When holes in Mg4HgS5 (R3m) is calculated with HSE06 + SOC, the thermopower S with 1e+18 carriers/cm³ at 300 K is 565 μV/K, the thermopower S with 1e+19 carriers/cm³ at 300 K is 366 μV/K, the thermopower S with 1e+20 carriers/cm³ at 300 K is 165 μV/K and the thermopower S with 1e+21 carriers/cm³ at 300 K is 23 μV/K.

When holes in Cs1 S2 Tm1 (R-3m) is calculated with r2SCAN + SOC, the thermopower S with 1e+18 carriers/cm³ at 300 K is 522 μV/K, the thermopower S with 1e+19 carriers/cm³ at 300 K is 330 μV/K, the thermopower S with 1e+20 carriers/cm³ at 300 K is 166 μV/K and the thermopower S with 1e+21 carriers/cm³ at 300 K is 62 μV/K.